Calculated properties

Task: estimate the r²SCAN+U result for Fe2P5O15 (Pc, No. 7).
Answer: bulk elastic modulus 74 GPa

Q: What does r²SCAN+rVV10 give for AmOI (P4/nmm, No. 129)?
A: The reflectance (λ = 450 nm) is 17 %, the reflectance (λ = 550 nm) is 15 %, the reflectance (λ = 633 nm) is 15 % and the reflectance (λ = 650 nm) is 15 %.

Q: What does r²SCAN+rVV10 give for Y5CoTe4 (I4/m, No. 87)?
A: The hole effective mass in the ab plane is 5.2 m_e and the c-axis hole mass mh,c is 1.2 m_e.

Q: What does r2SCAN meta-GGA give for Hf2Pd4ZnAl (P-3m1)?
A: The unscreened free-carrier plasma energy ħω_p is 4.80 eV, the minimum Drude plasma frequency over polarization directions is 4.08 eV, the lowest plasmon frequency is 13.45 eV, the quasi-static Q_LSPR (−ε1/ε2) at 633 nm is 0.10, the solar-weighted absorptance of an optically thick sample is 45 % and the VLT (10 nm film) is 46 %.

Task: estimate the r2SCAN meta-GGA result for Ca3NiIn3Sn2 (P-62m).
Answer: plasma energy ħω_p 3.18 eV, RMS Fermi velocity 5.95 ×10⁵ m/s, interconnect figure of merit ρλ 30.6 ×10⁻¹⁶ Ω m², lowest free-carrier plasma energy 3.13 eV, Drude plasma energy (maximum over directions) 3.29 eV and ρλ along the most favorable axis 27.2 ×10⁻¹⁶ Ω m²

Q: What does r2SCAN meta-GGA give for Mn2CoZnN (P4/mmm, No. 123)?
A: The density of electronic states at εF is 0.34 per eV per atom.

Q: What does r²SCAN+rVV10 give for Tl2SrCeS4 (P2/m, No. 10)?
A: The mean atomic volume is 27.7 A^3/atom.

Q: What does r2SCAN meta-GGA give for Rh6In2C (P4/mmm, No. 123)?
A: The per-atom electron population of the occupied C(2p) states is 3.1 and the centroid of the occupied C 2p PDOS (EF = 0) is -6.16 eV.

Task: estimate the r2SCAN meta-GGA result for the 99Ru Mössbauer parameters of Y5Ru4In (P4/mmm, No. 123).
Answer: average isomer shift relative to Ru metal -0.18 mm/s

Task: estimate the r²SCAN+rVV10 result for C22H15Cl2O6P (P1, No. 1).
Answer: CBM effective mass 16.00 m_e

Q: What does r2SCAN meta-GGA give for YbRuIrSi2 (I-4m2)?
A: The mean imaginary dielectric constant ε₂ due to interband transitions at wavelengths of 800 to 2500 nm is 26.

Q: What does r²SCAN+U give for BaV13O18 (P1)?
A: The elastic constant C11 is 239 GPa, the elastic constant C12 is 97.1 GPa, the elastic constant C13 is 116 GPa, the elastic constant C22 is 280 GPa, the elastic constant C23 is 98.9 GPa and the elastic constant C33 is 261 GPa.

Task: estimate the r2SCAN meta-GGA result for LaMgSi (I4/mmm, No. 139).
Answer: first-neighbor distance r(Mg–Si) 2.95 Å and first-neighbor distance r(La–Si) 3.13 Å

Q: What does r²SCAN+rVV10 give for Tl5Br4F (I4/mmm, No. 139)?
A: The mn* parallel to the (001) plane is 0.97 m_e and the electron effective mass along c is 10 m_e.

Q: What does r²SCAN+rVV10 give for Cs2Y2UTe6 (C2/m, No. 12)?
A: The per-atom electron population of the occupied Te(5s) states is 1.7, the occupied Te 5s band centre relative to the VBM is -10.25 eV, the per-atom electron population of the occupied Te(5p) states is 4.7 and the occupied Te 5p band centre relative to the VBM is -1.74 eV.

Q: What does r²SCAN+rVV10 give for Ce2SeCl2 (R-3m, No. 166)?
A: The density of electronic states at εF is 0.67 per eV per atom.

Q: What does r2SCAN meta-GGA give for YAgZn2 (Fm-3m, No. 225)?
A: The ε″ (interband, 3 eV) is 9.9 and the ε″ (interband, 5 eV) is 7.1.

Q: What does r²SCAN+rVV10 give for C12H8F2N2 (P21/c, No. 14)?
A: The ⟨q_Bader⟩(C) is 0.14 e, the ⟨q_Bader⟩(H) is 0.09 e, the ⟨q_Bader⟩(N) is -0.52 e and the ⟨q_Bader⟩(F) is -0.69 e.

Q: What does r²SCAN+rVV10 shifted to the HSE06 gap give for C14H10HgN6S2 (C2/c)?
A: The optical absorption edge at 1 μm⁻¹ (direct transitions only) is 3.44 eV, the theoretical energy difference ΔE (absorption onset minus band gap) is 0.27 eV, the optical absorption edge at 10 μm⁻¹ (direct transitions only) is 3.69 eV, the direct absorption coefficient at 589 nm is 0.00 per μm and the ideal PCE at 0.5 μm absorber thickness (direct transitions only) is 1.6 %.

Q: What does r2SCAN meta-GGA give for Y3RuGa3 (C2/m)?
A: The electric field gradient (EFG) Vzz at ruthenium nuclei is -6.44 ×10²¹ V/m², the ruthenium electric field gradient (EFG) asymmetry parameter is 0.18, the absolute value of the nuclear quadrupole coupling constant of ruthenium is 71.7 MHz and the highest Ru NQR frequency is 21.4 MHz.

Q: What does r2SCAN meta-GGA give for CaLa2Zn2 (Cmcm, No. 63)?
A: The ε″ (interband, 3 eV) is 7.3 and the ε″ (interband, 5 eV) is 3.9.

Q: What does r2SCAN meta-GGA give for SrPdIn3 (I4mm, No. 107)?
A: The absolute value of the nuclear quadrupole coupling constant of palladium is 27.5 MHz and the highest Pd NQR frequency is 8.26 MHz.

Task: estimate the r2SCAN meta-GGA result for Cs4Mg3CdF12 (R-3m).
Answer: enthalpy of formation -3.32 eV/atom

Task: estimate the r2SCAN meta-GGA result for CuInF6 (R-3, No. 148).
Answer: energy separation to the next valence band of the same spin 0.00 eV

Task: estimate the r²SCAN+rVV10 result for C8H2O4Cl4 (P21/c, No. 14).
Answer: ⟨q_Bader⟩(C) 0.53 e, ⟨q_Bader⟩(H) 0.66 e, ⟨q_Bader⟩(O) -1.22 e and ⟨q_Bader⟩(Cl) -0.17 e

Task: estimate the r2SCAN meta-GGA result for NbCoRhIn (F-43m).
Answer: theoretical band gap of the insulating spin channel 0.51 eV

Q: What does r2SCAN meta-GGA give for Ba4SnGe (C2/c, No. 15)?
A: The per-atom electron population of the occupied Ge(4s) states is 1.8, the centroid of the occupied Ge 4s PDOS (EF = 0) is -7.36 eV, the per-atom electron population of the occupied Ge(4p) states is 4.1 and the centroid of the occupied Ge 4p PDOS (EF = 0) is -1.14 eV.

Task: estimate the r²SCAN+rVV10 result for Bi7Sb3 (R3m, No. 160).
Answer: reflectance (λ = 450 nm) 79 %, reflectance (λ = 550 nm) 78 %, reflectance (λ = 633 nm) 73 % and reflectance (λ = 650 nm) 72 %

Q: What does r²SCAN+rVV10 give for Cs3Ce2ZrS6 (C2/m, No. 12)?
A: The Ce 5d partial density of states at the Fermi level per eV per Ce atom is 0.62, the Ce 4f partial density of states at the Fermi level per eV per Ce atom is 0.49, the Zr 4d partial density of states at the Fermi level per eV per Zr atom is 2.24 and the S 3p partial density of states at the Fermi level per eV per S atom is 0.081.

Q: What does r2SCAN meta-GGA give for ScFe2B6 (Immm, No. 71)?
A: The (ρλ)_max (worst transport axis) is 34.7 ×10⁻¹⁶ Ω m².

Task: estimate the r2SCAN meta-GGA result for K2MgZn2Se4 (C2/m, No. 12).
Answer: Eg (r2SCAN, no SOC) 2.55 eV

Q: What does r²SCAN+rVV10 give for Rb4GeBr6 (R-3c, No. 167)?
A: The ⟨q_Bader⟩(Rb) is 0.84 e, the ⟨q_Bader⟩(Ge) is 0.98 e and the ⟨q_Bader⟩(Br) is -0.73 e.